Simulation summary

Formula; Symmetry; Case; Functional; Remark; Result; experiment
SnSiF; P-1; -; r²SCAN+rVV10; -; cell volume per atom 21.9 Å³/atom; -
BaC2; I4/mcm; -; DFT-r2SCAN; -; "ρ 4.48 g/cm³; energy above the convex hull of competing phases 182 meV per atom; atomization energy per atom 5.71 eV atom⁻¹"; BaC2 (I4/mmm): density 3.9 g/cm³ (X-ray density)
YAlB4; P4/mmm; (111) surface; DFT-r2SCAN; -; surface energy per unit area 1.30 J/m2; -
Cs2BaI4; I-42d; -; the RPA on formation and cohesion (on r²SCAN's orbitals); -; formation energy from exact exchange plus RPA correlation (EXX+RPA) -1.93 eV atom⁻¹; -
CoPN2; Fdd2; -; DFT-r2SCAN; -; K_0 223 GPa; -
Fe3O3(OH)3·H2O; P2_1; -; r²SCAN+U+rVV10; -; "shear modulus 65 GPa; modulus of elasticity 165 GPa"; -
Au4TaF5; P2_1/m; spin-paired calculation; DFT-r2SCAN; -; "ρ 10.11 g/cm³; atomization energy per atom 4.64 eV atom⁻¹; N(E_F) 0.113 per eV per atom"; -
Mn2As; P4/nmm; -; DFT-r2SCAN; -; "μ₀M (noncollinearity allowed) 0.00 T; E_FM − E_min (minimum over collinear and non-collinear orders) 136 meV per magnetic atom"; -
SiNF; Pca21; no spin; r²SCAN+rVV10; -; cell volume per atom 11.3 Å³/atom; -
Ba2Fe3CdAs4; P4/nmm; -; DFT-PBEsol; -; K_0 76 GPa; -
BaZn4O5; Cmc21; -; DFT-r2SCAN; -; cell volume per atom 13.7 Å³/atom; -
Rb2NiSe3; C2/m; -; DFT-r2SCAN; -; net magnetization 0.00 μ_B/atom; -
BaFe2As2; I4/mmm; (001) surface; DFT-r2SCAN; -; IP 1.17 eV; -
BaSiAs2S6; P2_1/c; -; DFT-r2SCAN; -; calculated band gap E_g 2.01 eV; -
Pd3C2; P31m; -; DFT-r2SCAN; the magnetic order is undecided; net magnetization 0.26 μ_B/atom; -
LiHg2InS4; I-4; -; r²SCAN+rVV10; -; K_0 51 GPa; -